First-principles data

compound & space group & system & theory & work function Φ [eV] \\
\hline
Sc$_4$GeS$_2$ & R$\bar{3}$m & (01$\bar{1}$5) surface & r2SCAN meta-GGA & 3.6 \\
AlMnY & Imma & (121) surface & r2SCAN meta-GGA & 3.5 \\
CuZr$_4$Ge & I422 & (332) surface & r2SCAN meta-GGA & 3.9 \\
half-Heusler BiPtLa & F$\bar{4}$3m & (110) surface & r²SCAN+rVV10 & 3.4 \\
Fe$_4$Si & I4/m & (121) surface & r2SCAN meta-GGA & 4.8 \\
Rh$_3$ThAs$_2$ & C2/m & (11$\bar{3}$) surface & r2SCAN meta-GGA & 4.2 \\
LiGdZn₂Ge₂(0001) slab & P6₃/mmc, hexagonal & - & r2SCAN meta-GGA & 3.5 \\
RhMoP & Pnma & (112) surface & r2SCAN meta-GGA & 4.6 \\